First-principles data

RuCl2(CO)3 adsorbed on the Ru(0001) surface precovered with 15.7 × 10^14 Zn atoms/cm², 1.59 nm² cell by RPBE//rev-vdW-DF2 (remark: the same calculation in rev-vdW-DF2 missed its lab check on clean surfaces; it may split as it lands) -> binding energy to the surface (negative if bound) -0.77 eV
SiCl4/WSi2(112) adsorption system (tetragonal phase, Si-terminated, 14.5 Si/nm² preadsorbed), 1.24 nm² cell by rev-vdW-DF2 (remark: this method missed its lab check on clean surfaces; an adsorbed state may be short-lived; the search may have missed a lower arrangement of the layer) -> binding energy to the surface (negative if bound) -0.42 eV, weakening of adsorption relative to the clean surface (positive if weaker) -0.01 eV
GaMe3 adsorbed on AlN(10-10), with one F on each top Al and one H on each top N, coverage 1.08 per nm², intact by rev-vdW-DF2//r²SCAN+rVV10 (remark: not checked against measurements) -> ΔE_ads (negative means binding) -0.57 eV
C2H4 adsorbed on NH2/NH3-terminated GaN(0001), 3 NH2 and 1 NH3 per 4 top Ga atoms, coverage 0.95 per nm², intact by ωB97M-V//r²SCAN+rVV10 (remark: not checked against measurements; the slab has an unscreened polarization field) -> ΔE_ads (negative means binding) -0.25 eV
SiFI3 adsorbed on Si-terminated ZrSi2(021) (axes c < a < b) by RPBE//rev-vdW-DF2 (remark: the same calculation in rev-vdW-DF2 missed its lab check; some starts fell apart, so it may be short-lived) -> binding energy to the surface (negative if bound) 0.19 eV, formation energy w.r.t. HF(g) + SiH4(g) + HI(g) + H2(g) -2.62 eV
dicobalt hexacarbonyl tert-butylacetylene adsorbed on amorphous Al2O3 with 7.2 F per nm², coverage 0.45 per nm², intact by HSE06-D3//r²SCAN+rVV10 (remark: not checked against measurements; one small patch, and a learned potential made the glass; the surface is metastable, as it has a lower form) -> ΔE_ads (negative means binding) -1.30 eV
pyridine adsorbed on α-quartz SiO2(0001) with 9.7 F per nm², coverage 0.70 per nm², intact by ωB97M-V//r²SCAN+rVV10 (remark: not checked against measurements) -> ΔE_ads (negative means binding) -0.77 eV
HCl adsorbed on Al-terminated Ni2Al3(10-11) by rev-vdW-DF2 (remark: this method missed its lab check; some starts fell apart, so it may be short-lived) -> binding energy to the surface (negative if bound) -0.28 eV
BCl3 adsorbate on MgO(111) hydroxylated to 13.1 bridging OH per nm², coverage 1.09 per nm², intact by r²SCAN+rVV10 (remark: not checked against measurements; a bond of the surface opens) -> ΔE_ads (negative means binding) -1.91 eV
H2 adsorbate on Al-terminated Al3Ta(110) bearing 6.5 I atoms nm⁻², 1.4 nm² cell by rev-vdW-DF2 (remark: this method missed its lab check on clean surfaces; the layer has a lower arrangement that the search missed) -> binding energy to the surface (negative if bound) -0.05 eV, weakening of adsorption relative to the clean surface (positive if weaker) 0.01 eV
BCl3 on Ge(111) terminated by one H atom per surface Ge atom, coverage 0.80 per nm², intact by r²SCAN+rVV10 (remark: not checked against measurements) -> ΔE_ads (negative means binding) -0.25 eV
SiHCl3 adsorbate on Si-terminated Mo3Si(110) bearing 8.9 C atoms nm⁻², 1.35 nm² cell by rev-vdW-DF2 (remark: this method missed its lab check on clean surfaces; the surface itself rearranges; may include a further rebuilding of the surface) -> binding energy to the surface (negative if bound) -0.48 eV
Co(acac)2 adsorbed on Si-terminated CoSi2(111) precovered with 4.7 I per nm², 1.49 nm² cell, acac: acetylacetonate by optB88-vdW//rev-vdW-DF2 (remark: the same calculation in rev-vdW-DF2 missed its lab check on clean surfaces) -> binding energy to the surface (negative if bound) -1.18 eV
CF2 adsorbed on bare amorphous HfO2, coverage 0.84 per nm², intact by ωB97M-V//r²SCAN+rVV10 (remark: not checked against measurements; one small patch, and a learned potential made the glass; at best metastable, as a reacted form is lower in r2SCAN+rVV10) -> ΔE_ads (negative means binding) -2.12 eV
CoCp2 adsorbed on Co/Si-terminated CoSi(100) precovered with 5.1 CH3 per nm², 1.56 nm² cell by RPBE//rev-vdW-DF2 (remark: the same calculation in rev-vdW-DF2 missed its lab check on clean surfaces) -> binding energy to the surface (negative if bound) 0.73 eV, weakening of adsorption relative to the clean surface (positive if weaker) 1.01 eV
RuCp2/Au(111) (clean surface), coverage 0.86 per nm², intact by rev-vdW-DF2 (remark: the same calculation in r2SCAN+rVV10 missed its lab check; the real surface's reconstruction is left out) -> ΔE_ads (negative means binding) -0.60 eV